Nb4Mn6SiGe in P-3m1, trigonal was studied in DFT (PBEsol), where its B_0 equals 235 GPa.